Calculated properties

## gas-phase reaction RuBr → Ru + Br
PBE0-D3(BJ) results
remark: spin-orbit coupling is treated only roughly
d(Ru-Br) to the leaving ligand in the reactant: 2.391 angstrom
total Wiberg-Mayer bond order to the leaving ligand: 0.88
relaxed force constant of the breaking bond: 175 N/m
Q_Bader(L), L = leaving ligand, reactant geometry: -0.51 e
vertical electronic dissociation energy (unrelaxed fragments): 313 kJ mol⁻¹